Simulation summary

r²SCAN+rVV10+SOC run on Hg₄Pb₂Se₃S₃ in P1 finished: calculated band gap = 1.18 eV
DFT (PBEsol) run on CdAg₂GeSe₂Te₂ in C2 finished: lowest ω_opt(Γ) (< 0 if imaginary) = 27.76 cm⁻¹
WC run on SnGe₅ in Cm finished: near-Fermi-level density of states (DOS, window half-width ≈ 0.4 eV) = 0.085 states/eV per atom
DFT (PBEsol) run on MoLuO₄Cl in P-1, +1% biaxial strain in the (001) plane finished: cell volume per atom = 16.7 Å³ per atom
DFT (PBEsol) run on FeMn₂CrTa₂ in C2/m finished: lowest ω_opt(Γ) (< 0 if imaginary) = 143.3 cm⁻¹
r2SCAN meta-GGA run on Al₃Ti₆C₂N in Cm finished: shortest bond length from C to its first coordination sphere = 2.091 angstrom, first-shell C bond distance (max.) = 2.103 angstrom
r²SCANh run on BeCsBrCl₂ in Cc, +2.4% uniaxial strain along [100] finished: calculated band gap = 6.41 eV
r2SCAN meta-GGA run on ordered Cd₀.₈Mg₀.₂S in I-4m2 finished: lowest ω_opt(Γ) (< 0 if imaginary) = 43.17 cm⁻¹